Calculated properties

compound & theory & remark & work of separation [J/m²] & work of adhesion (at most twice the metal's surface energy) [J/m²] & contact angle [degrees] \\
\hline
Ni(111) on top of rhombohedral trifluoride-type AlF3(01−12) & r2SCAN+rVV10 & this method failed a lab check: a work of adhesion's change between two substrates & 0.450 & 0.452 & 145 \\